First-principles data

Within GGA-PBEsol, the band of the O-H stretch of weakly hydrogen-bonded OH bonded to Si (one mode per cell) at the reacting site before the step O-Ru(C5H5)* + H2O → O-Ru(OH)* + CpH (earlier: RuCp2 binds at O-H and loses Cp as CpH) on α-cristobalite SiO2(101) with 4.9 single silanols per nm² (1.6 nm² cell) (remark: not checked against measurements) is found to have an infrared intensity (per cell, field normal to the surface) of 3.5 km/mol.